Computed values

Within rev-vdW-DF2, the loss of one H atom from adsorbed CH₃C(O)CHC(CH₂)O to the Ru(10-15) surface, leaving CH₂C(O)CHC(CH₂)O* and H* is found to have a TS C···H distance (bond cleavage) of 1.43 angstrom, an imaginary frequency of the transition state (magnitude, rigid slab) of 851 cm⁻¹, a net atomic Bader charges summed over the adsorbate in the transition state of -1.10 e and a ΔZPE‡ (forward) of -0.13 eV.
the MoSi₂(110) surface step CH₃CH₂CH₃(a) → CH₃CH₂CH₂(a) + H(a) (tetragonal phase, Mo/Si-terminated) was studied in rev-vdW-DF2, where its TS C···H distance (bond cleavage) equals 1.75 angstrom, its imaginary frequency of the transition state (magnitude, rigid slab) equals 688 cm⁻¹, its net atomic Bader charges summed over the adsorbate in the transition state equals -0.49 e and its ΔZPE‡ (forward) equals -0.14 eV.